DFT results

SrPbF6 (space group R-3, #148) by hybrid DFT (HSE06) → electron effective mass m* 0.70 m₀